Simulation summary

Calculations on interstitial F complexed with vanadium on the Si site in 4H-carborundum (P6_3mc) (4H polytype, charge -1, spin 1/2, on the hexagonal site of Si, about Cs symmetry, nucleus: Si with 4 C at 1.85 to 1.90 Å, 3.1 Å from the atom with the most spin, mean of 2 alike) with DD-PBE0 on HSE06 geometries (remark: a mean over unlike nuclei or directions) yield a net unpaired spin inside the atomic Voronoi polyhedron of 0.009 electrons.

With PBEsol on HSE06 geometries, we obtain for a N–Hf defect pair (NO–HfLa) in A-lanthanum(III) oxide (charge +1, spin 1/2, on the O site with 6 La at a mean 2.73 Å, about C1 symmetry, nucleus: La with 7 O at 2.35 to 2.85 Å, 4.83 Å from the atom with the most spin) (remark: this charge is never the stable one) a net unpaired spin inside the atomic Voronoi polyhedron of 0.003 electrons.

Calculations on an Y–C defect pair (YAl–CAl) in alpha-aluminium oxide (R-3c) (charge +2, spin 1/2, about C1 symmetry, nucleus: Y with 6 O at 2.02 to 2.38 Å, part of the defect, 4.23 Å from the atom with the most spin) with r2SCAN on HSE06 geometries yield a net unpaired spin inside the atomic Voronoi polyhedron of 0.003 electrons.

With DD-PBE0 on HSE06 geometries, we obtain for Sn on Ge's site next to interstitial H in diamond-cubic Ge (Fd-3m) (at the measured lattice, charge 0, spin 1/2, about C3v symmetry, nucleus: Ge with 1 H at 1.64 Å, 3 Ge at 2.45 Å and 1 Sn at 2.84 Å, 2.84 Å from the atom with the most spin) (remark: this charge is never the stable one; sensitive to the k-mesh) a net unpaired spin inside the atomic Voronoi polyhedron of 0.036 electrons.

With hybrid DFT (HSE06), we obtain for Zn on Y's site in cubic Y2O3 (Ia-3) (charge 0, spin 1/2, on the Y site with 6 O at a mean 2.28 Å, about C1 symmetry, nucleus: Y with 6 O at 2.25 to 2.29 Å, 2.26 Å from the atom with the most spin) (remark: a lower, rearranged state exists) a net unpaired spin inside the atomic Voronoi polyhedron of -0.012 electrons, an atomic s spin population ρ_s (PAW sphere) of -0.002 electrons, a p-projected spin magnetization within the atom's PAW sphere of -0.007 electrons and a d-orbital spin population in the atom's PAW sphere of -0.014 electrons.

With r2SCAN on HSE06 geometries, we obtain for a F–F defect pair (F_i–F_O) in baddeleyite (zirconium oxide) (charge -1, spin 1/2, on the O site with 3 Zr at a mean 2.09 Å, about C1 symmetry, nucleus: F with 3 Zr at 2.19 to 2.34 Å, 1 F at 2.27 Å and 1 O at 2.39 Å, part of the defect, 2.31 Å from the atom with the most spin) a net unpaired spin inside the atomic Voronoi polyhedron of 0.014 electrons.

With DD-PBE0 on HSE06 geometries, we obtain for a H–Ga defect pair (H_i–Ga_Si) in zinc-blende SiGe (F-43m) (an ordered alloy, charge -1, spin 1/2, about Cs symmetry, nucleus: Ge with 4 Si at 2.39 to 2.40 Å, 5.81 Å from the atom with the most spin) (remark: this charge is never the stable one; probably depends on the cell's size) a net unpaired spin inside the atomic Voronoi polyhedron of 0.009 electrons.

Calculations on an Y–La defect pair (YHf–LaHf) in hafnium zirconate (HfZrO4) (Pc) (polar orthorhombic phase, Hf and Zr in alternate (001) planes, charge -1, spin 1/2, about C1 symmetry, nucleus: La with 8 O at 2.29 to 2.98 Å, part of the defect, 2.29 Å from the atom with the most spin) with DD-PBE0 on HSE06 geometries (remark: this charge is never the stable one) yield a net unpaired spin inside the atomic Voronoi polyhedron of 0.034 electrons.

Calculations on a Si–Al defect pair (SiN–AlSi) in β-trisilicon tetranitride (charge +1, spin 1/2, on the N site with 3 Si at a mean 1.73 Å, about C1 symmetry, nucleus: Si with 1 N at 1.92 Å, 2 Si at 2.21 Å and 1 Al at 2.49 Å, part of the defect and with the most spin) with PBEsol on HSE06 geometries (remark: this charge is never the stable one) yield a net unpaired spin inside the atomic Voronoi polyhedron of 0.439 electrons.

Calculations on a W–Si defect pair (WHf–SiHf) in monoclinic hafnium dioxide (P2_1/c) (charge 0, spin 1, about C1 symmetry, nucleus: Hf with 7 O at 2.03 to 2.30 Å, 3.32 Å from the atom with the most spin) with r2SCAN on HSE06 geometries yield a net unpaired spin inside the atomic Voronoi polyhedron of 0.005 electrons.

Calculations on a H–Ga defect pair (H_i–Ga_As) in zinc-blende gallium monoarsenide (charge 0, spin 1/2, about Cs symmetry, nucleus: Ga with 1 H at 1.69 Å and 3 Ga at 2.37 to 2.57 Å, part of the defect and with the most spin) with r2SCAN on HSE06 geometries yield a net unpaired spin inside the atomic Voronoi polyhedron of 0.205 electrons.

Calculations on a H–Se defect pair (H_i–Se_Si) in diamond cubic elemental silicon (Fd-3m) (charge 0, spin 1/2, about C3v symmetry, nucleus: Se with 3 Si at 2.45 Å, part of the defect, 2.45 Å from the atom with the most spin) with PBEsol on HSE06 geometries (remark: the cell is far too small for this state) yield a net unpaired spin inside the atomic Voronoi polyhedron of 0.041 electrons.